Simulation summary

1. InGaZnO4 in the amorphous phase, O atom (neighbours Zn at 2.01 Å (which has 5 O), In at 2.08 Å (5 O), In at 2.16 Å (5 O), Ga at 2.16 Å (4 O); 2.57 Å from the defect) at an O vacancy holding one H (charge +1; as H on metal; the missing O was bonded to 1 In, 2 Ga and 1 Zn; nearest metals Ga at 1.9 Å, Zn at 2.1 Å, In at 2.3 Å, Ga at 2.5 Å and Ga at 2.9 Å): HSE06 on r2SCAN geometries (remark: such values missed their lab check; a learned potential made the glass) C_Q(¹⁷O) -2.07 MHz, electric field gradient asymmetry parameter 0.06
2. bare Cu2O(111), ordered monolayer of the amine C10H6F17N (R-NH2 → RNH2*, R = 1H,1H,2H,2H-perfluorodecyl), 2.15 molecules per nm², 2 per cell: rev-vdW-DF2 (remark: this kind of calculation missed its lab check; a non-stoichiometric surface may be more stable; includes a rearrangement of the surface) SAM thickness (uncoated surface's top atom to molecules' top atom, H atoms excluded) 8.5 angstrom
3. a single Cu adatom on Ru(0001) with a quarter monolayer of O: r2SCAN+rVV10 (remark: the slab's magnetism may be an artefact; the added element's arrangement is assumed) shortest adatom–Ru bond length at the global-minimum site 2.50 angstrom, height above the topmost atom of the clean surface at the most stable adsorption site 0.88 angstrom, Bader charge at the most stable site 0.19 e, size of the adatom's Hirshfeld spin moment at its lowest-energy binding site 0.00 μB
4. an isolated pair of neutral Mg and Re atoms, lowest electronic state found, relative to the separate atoms: scalar-relativistic ωB97M-V (remark: not checked against measurements; lacks spin-orbit coupling, which matters here) interaction potential at an internuclear distance of 2.6 Å 0.390 eV
5. antiparallel bilayer of GaS on H-MoTe2 in AbA AccA stacking, sites labeled bottom to top, uppercase for anions and lowercase for cations, strained to the same lattice parameter: rev-vdW-DF2 (remark: not checked against measurements; sensitive to the choice of valence shells) energy relative to AbA BaaB stacking 70.78 meV per unit cell, vertical separation between the closest atomic planes of neighboring layers 3.934 angstrom
6. Al–Br scission in adsorbed Al(N(CH3)2)3Br yielding surface-bound Al(N(CH3)2)3 and Br fragments on Al-terminated γ-TiAl(110): RPBE//rev-vdW-DF2 barrier height from the adsorbed reactant to the transition state 0.68 eV
7. amorphous SiO2 with 4.1 OH per nm², reaction O-H* + MoCp2H2 → O-MoH(C5H5)2* + H2 (MoCp2H2 = bis(cyclopentadienyl)dihydridomolybdenum) at a full inhibitor layer of bis(dimethylamino)dimethylsilane (bound by SiMe2(NMe2)2 + H* → SiC4H12N* + C2H7N; 2.1 per nm²), 1.45 nm² cell: ωB97M-V//r2SCAN+rVV10 (remark: not checked against measurements; one patch of a glass that a learned potential made; the slab has a lower form) reaction energy before product desorption, relative to the separated reactants 0.13 eV
8. amorphous 2:1:1 indium-gallium-zinc oxide, Zn atom (bonded to 4 O; 3.86 Å from the defect) at interstitial H (charge -1; as H on metal; nearest metals Zn at 1.7 Å, Zn at 1.8 Å, In at 2.1 Å, In at 3.1 Å and In at 3.3 Å): r2SCAN (remark: such values missed their lab check; a learned potential made the glass; usually not the lowest form at this charge) ⁶⁷Zn C_Q 30.7 MHz, electric field gradient asymmetry parameter 0.35
9. Cu (space group Fm-3m), W impurity on the (111) surface, top-layer W_Cu substitution at the foot of the A step, unreconstructed (557) vicinal with 12.4 Å wide terraces, 1 W per 7.6 Å of step: PBEsol (remark: converged only to about 0.04 eV) work-function shift Δφ with respect to the clean surface 0.14 eV
10. gas-phase reaction LaI3 + NH3 → LaI2(NH2) + HI: ωB97M-V//PBE0-D3(BJ) (remark: not checked against measurements) 298 K reaction enthalpy 101.6 kJ mol⁻¹, reaction free energy at 298 K and 1 bar 99 kJ mol⁻¹, reaction free energy at 500 K and 1 bar 95 kJ mol⁻¹, reaction free energy at 700 K and 1 bar 91 kJ mol⁻¹
11. [Ru(C7H6N2)(OH)(H2O)4]²⁺ dissolved in water, octahedral, doublet, ligand bound by 1 ring N, protonated at ring N; ligand, in any protonation state: benzimidazole: ωB97M-V/SMD//B3LYP-D4 with no outer waters Ru IAO atomic charge 1.31 e, intrinsic atomic orbital charge on the benzimidazole ligand 0.35 e, net IAO charge on coordinated hydroxide -0.45 e, average IAO charge per water ligand 0.20 e, maximum hydrogen IAO charge 0.445 e, spin population ρ_s(Ru) 0.84
12. amorphous 1:2:1 indium-gallium-zinc oxide, O atom (bonded to 1 In, 1 Ga and 1 Zn; 3.06 Å from the defect) at an O vacancy holding two H (charge 0; as two H on metals; the missing O was bonded to 1 In, 2 Ga and 1 Zn; nearest metals Ga at 1.8 Å, Ga at 2.1 Å, In at 2.1 Å, Zn at 2.6 Å and Zn at 3.6 Å): r2SCAN (remark: not checked against measurements; a learned potential made the glass; with the core hole its sign may differ) O 1s binding energy shift in the initial-state approximation, relative to the O mean in the pristine film -0.47 eV, change in the atom's initial-state O 1s binding energy on introducing the defect 0.02 eV